At the r2SCAN+rVV10 level, the reaction O(g) → O(surface) on O-covered Al(110) at a coverage of 2.2 O atoms/nm², starting from the clean surface (cell area 0.90 nm²) (remark: this method missed its lab check) shows a mean differential reaction energy over the range from zero to this coverage of -7.19 eV.
According to rev-vdW-DF2, Al(CH3CH(CH2)CH3)Br2(ads) on Al3Sc(111) terminated by a mixed Al/Sc layer has a shortest Al(adsorbate)–Al(surface) bond length of 2.62 Å, a nearest surface Sc distance from adsorbate Al of 3.21 Å, a nearest surface Sc distance from adsorbate Br of 2.81 Å, a nearest surface Al distance from adsorbate Br of 3.00 Å, a longest intra-adsorbate Al-Br bond length of 2.57 Å and an Al–C bond length in the adsorbate of 1.99 Å.
At the PBE0-D3(BJ)/SMD//B3LYP-D4 level, aqueous-phase Al–O bond scission by OH⁻ in the aluminum silicate model cluster [Al(OH)3-OSi(OH)3]⁻ (3 additional explicit water molecules, 1 M etchant, hydrolysis) (remark: this method missed its lab check; continuum solvation is poor at so high a charge; includes the metal's uptake of water; the metal may hold too few waters; forms with a further bridge, which can be much lower, were left out) shows a ΔG(separated reactants → reactant complex) at 25 °C of -2.2 kJ mol⁻¹, a transition-state Gibbs energy with respect to the separated reactants (Al–O scission, 25 °C) of 43.1 kJ mol⁻¹ and a Gibbs energy ΔG of the post-reactive complex relative to the reactants at infinite separation (25 °C) of 14.8 kJ mol⁻¹.
At the rev-vdW-DF2//r2SCAN+rVV10 level, the reaction O-H* + TiCl4 → O-TiCl3* + HCl at a full inhibitor layer of aniline (bound by aniline + OH* → C6H6N* + H2O; 2.7 per nm²) on amorphous TiO2 with 4.1 OH per nm² (1.46 nm² cell) (remark: not checked against measurements; one patch of a glass that a learned potential made) shows an apparent barrier (transition state vs. separated reactants) of -0.84 eV, an activation barrier from the adsorbed state of 0.74 eV, a transition-state destabilization by the inhibitor (positive if raised), inhibited minus uninhibited surface at their respective best sites of -0.03 eV, an energy change of reaction from isolated reactants to adsorbed products of -0.85 eV and a net reaction energy with reactants and products at infinite separation of -0.60 eV.